Computed values

| formula | symmetry | system | method | result |
|---|---|---|---|---|
| Nb2TiVS8 | Cmmm | - | r2SCAN | volumetric mass density 3.840 g/cm3; mean nearest-neighbour (NN) spacing 2.367 Å; cell length a 8.306 Å; lattice parameter b 8.407 Å; cell parameter along the c axis 6.702 Å; mean bond length at the S site for 3-fold coordination 2.416 Å |
| monoclinic In2PSb (010) surface | P21/m | 5.5 Å film | r2SCAN | electronic density of states near the Fermi level (within about 0.2 eV) 0.505 states/eV per atom |